Simulation summary

BaLaZn4 in P6/mmm was studied in DFT (PBEsol), where its D(E) averaged from about 0.2 eV below to about 0.2 eV above EF equals 0.876 states/eV per atom, its direction-averaged Drude plasma frequency equals 3.849 eV, its intraband plasma energy for polarisation parallel to the basal plane equals 4.521 eV, its bare c-axis plasma frequency ωp,c equals 1.888 eV, its bulk resistivity × MFP, directional mean equals 13.49 10⁻¹⁶ Ω m² and its basal-plane ρλ equals 10.24 10⁻¹⁶ Ω m². Within HSE06 hybrid DFT, CdScLaMg in F-43m (-1% uniaxial strain along [100]) is found to have a D(E) averaged from about 0.2 eV below to about 0.2 eV above EF of 0.853 states/eV per atom, a mean Fermi velocity ⟨vF⟩ of 3.101 10⁵ m/s, a total energy per atom referenced to zero strain of 0.616 meV per atom and a tension-positive uniaxial stress of -0.726 GPa. Co2RuScC in P4/mmm (+2% biaxial strain in the (001) plane) was studied in optB88-vdW, where its D(E) averaged from about 0.2 eV below to about 0.2 eV above EF equals 0.449 states/eV per atom, its spin polarization near the Fermi level equals -49.91 %, its maximum local spin moment equals 0.560 μ_B, its total energy per atom referenced to zero strain equals 12.70 meV per atom and its ⟨σ∥⟩ (tension positive) equals 8.273 GPa. PtCoW in Imm2 (+2% uniaxial strain along [010], other dimensions held) was studied in r2SCAN meta-GGA, where its D(E) averaged from about 0.2 eV below to about 0.2 eV above EF equals 0.731 states/eV per atom, its mean Fermi velocity ⟨vF⟩ equals 4.304 10⁵ m/s, its total energy per atom referenced to zero strain equals 6.788 meV per atom and its tension-positive uniaxial stress equals 7.833 GPa.